orthorhombic Au2RuY5 [Pbam] | r2SCAN meta-GGA | colour CIELAB (L*): 75 | colour CIELAB (a*): -1 | colour CIELAB (b*): 4 | colour CIELAB (C*): 4
monoclinic TmGdCl6 [C2] | r²SCAN+rVV10 | volume: 29.7 Å³ per atom
RhZnGa [C2/m] | r2SCAN meta-GGA | permittivity at 633 nm (ε1): -0.19 | permittivity at 633 nm (ε2): 15
monoclinic V3O5F [Pm] | r²SCAN+U | other spins edge below the valence band top: 1.73 eV | other spins edge above the conduction band bottom: 1.02 eV
cubic NpAlF6 [Fm-3m] | r²SCAN+U | electrons per atom (filled shells, F 2p): 5.6 | band centre from the valence band top (filled shells, F 2p): -6.00 eV
triclinic C9H15BN8 [P-1] | r²SCAN+rVV10 | volume: 9.2 Å³ per atom
tetragonal Pd8Sb [I4/mmm] | r2SCAN meta-GGA | permittivity at 633 nm (ε1): -12 | permittivity at 633 nm (ε2): 20
hexagonal InZnBa [P63/mmc] | r2SCAN meta-GGA | volume: 31.1 Å³ per atom
Rb3Sr2NpSe6 [C2/m] | HSE06 hybrid DFT | calculated least direct gap: 1.34 eV
trigonal IrMgSrO6 [P312] | r2SCAN meta-GGA | nearest neighbours (Ir–O): 1.87 Å | nearest neighbours (Mg–O): 2.05 Å | nearest neighbours (Sr–O): 2.52 Å
rhombohedral Hf3CrTe8 [R-3m] | r²SCAN+rVV10 | states at the Fermi level: 0.23 per eV per atom
Ac3Ga5SnO14 [P321] | r2SCAN meta-GGA | electrons per atom (filled shells, Ac 5f): 0.4 | band centre from the valence band top (filled shells, Ac 5f): -1.83 eV | electrons per atom (filled shells, Sn 5s): 0.6 | band centre from the valence band top (filled shells, Sn 5s): -5.76 eV | electrons per atom (filled shells, Sn 5p): 0.9 | band centre from the valence band top (filled shells, Sn 5p): -3.15 eV
monoclinic PdNi3Ti3As4 [Pm] | r2SCAN meta-GGA | bulk modulus: 148 GPa
orthorhombic Zn4AuRh [Immm] | r2SCAN meta-GGA | permittivity at 633 nm (ε1): -2.0 | permittivity at 633 nm (ε2): 10
K2LiBaBr5 [Cmc21] | r²SCAN+rVV10 shifted to the HSE06 gap | onset of direct absorption at 1 per μm: 5.55 eV | calculated onset above band gap: 0.08 eV | onset of direct absorption at 10 per μm: 6.26 eV | direct absorption at 589 nm: 0.00 per μm | efficiency of an ideal solar cell 0.5 μm thick by direct absorption: 0.0 %
hexagonal Fe3MoSc2 [P63/mmc] | r2SCAN meta-GGA | permittivity at 633 nm (ε1): -2.3 | permittivity at 633 nm (ε2): 20